{"formula": "Ca2NiCu", "sg": "R3m", "case": "(11-20) surface, 6.1 Å film", "xc": "WC", "surface energy [J/m^2]": 1.1}
{"formula": "SrLa₂Cu₆", "sg": "P6/mmm, no. 191", "case": "(10-10) slab, 6.4 Å thick film", "xc": "hybrid DFT (HSE06)", "remark": "doubtful: it includes the strain energy of another functional's geometry", "surface energy [J/m^2]": 1.1}
{"formula": "V₂NbTa₂C₅", "sg": "I4/mmm, no. 139", "case": "(110) slab, 4.3 Å thick film", "xc": "PET-OMat-S (machine-learned potential)", "surface energy [J/m^2]": 1.3}
{"formula": "Ta₂Nb₂Mn", "sg": "I4/mmm, no. 139", "case": "(001) slab, 8.1 Å thick film", "xc": "vdW-DF-cx", "remark": "doubtful: it includes the strain energy of another functional's geometry", "surface energy [J/m^2]": 3.3}
{"formula": "Nb₃WMo₂", "sg": "Cmmm, no. 65", "case": "(100) slab, 4.5 Å thick film", "xc": "HSEsol", "remark": "doubtful: it includes the strain energy of another functional's geometry", "surface energy [J/m^2]": 3.1}
{"formula": "SrZnO₂", "sg": "Pnma, no. 62", "case": "(010) slab, 8.3 Å thick film", "xc": "hybrid DFT (HSE06)", "surface energy [J/m^2]": 1.4}
{"formula": "BaCuBi", "sg": "I4₁md, no. 109", "case": "(110) slab, 6.6 Å thick film", "xc": "hybrid DFT (HSE06)", "remark": "doubtful: it includes the strain energy of another functional's geometry", "surface energy [J/m^2]": 0.5}
{"formula": "NbWMo₂", "sg": "Immm, no. 71", "case": "(100) slab, 7.9 Å thick film", "xc": "HISS", "remark": "doubtful: it includes the strain energy of another functional's geometry", "surface energy [J/m^2]": 4.0}
{"formula": "FrAsSe3", "sg": "P21", "case": "(100) surface, 14.8 Å film", "xc": "DFT (PBEsol)", "surface energy [J/m^2]": 0.3}
{"formula": "HfCoSi₂", "sg": "Cmcm, no. 63", "case": "(100) slab, 9.3 Å thick film", "xc": "r2SCAN+rVV10", "surface energy [J/m^2]": 2.2}
{"formula": "Ni₂CuAl₄", "sg": "R3m, no. 160", "case": "(11-20) slab, 4.1 Å thick film", "xc": "DFT (PBEsol)", "surface energy [J/m^2]": 1.6}
{"formula": "HgS", "sg": "P4₂/mnm, no. 136", "case": "(001) slab, 12.5 Å thick film", "xc": "DFT (r2SCAN)", "surface energy [J/m^2]": 0.3}
{"formula": "Mg₂PdAu₈", "sg": "C2/m, no. 12", "case": "(001) slab, 12.4 Å thick film", "xc": "DFT (PBEsol)", "surface energy [J/m^2]": 1.3}
{"formula": "ordered Rb₀.₅Na₀.₅HgBr₃", "sg": "R-3, no. 148", "case": "(11-20) slab, 3.6 Å thick film", "xc": "PET-OMat-S (machine-learned potential)", "remark": "doubtful: the cells may differ in a second way, such as a distortion that only some of them made, so their differences needn't come from the stated change", "surface energy [J/m^2]": 0.0}
{"formula": "Ta₂PtPd₄", "sg": "C2/m, no. 12", "case": "(100) slab, 8.9 Å thick film", "xc": "DFT (PBEsol)", "surface energy [J/m^2]": 2.4}
{"formula": "La₂NiCuO₆", "sg": "R-3, no. 148", "case": "(11-20) slab, 8.2 Å thick film", "xc": "hybrid DFT (HSE06)", "remark": "doubtful: it includes the strain energy of another functional's geometry", "surface energy [J/m^2]": 0.8}